[mBJ] indium gallium oxide InGaO3 in C2/m: conduction-band effective mass = 0.30 m_0
[PBE] ScInAlN3 in P3m1: conduction-band effective mass = 0.53 m_0
[PBE+D3(BJ)] WMo3S7Se in P3m1, +1% equibiaxial strain in (0001): conduction-band effective mass = 0.65 m_0
[LDA] platinum diarsenide in C2/c: conduction-band effective mass = 0.11 m_0
[PBEsol] In2Al2PSb3 in Pmm2 (remark: doubtful): conduction-band effective mass = 0.05 m_0
[LDA] rhombohedral BaTiO3 in R3m: conduction-band effective mass = 0.77 m_0; vs measured: BaTiO3 (phase not stated): electron mass = 10 m_e (smallest effective mass, slightly oxygen-deficient)
[MS2] BAl2PAs2 in Imm2 (remark: doubtful): conduction-band effective mass = 0.35 m_0
[PBEsol] lanthanum lutetium oxide in P21/m, +1% equibiaxial strain in (001) (remark: doubtful): conduction-band effective mass = 1.41 m_0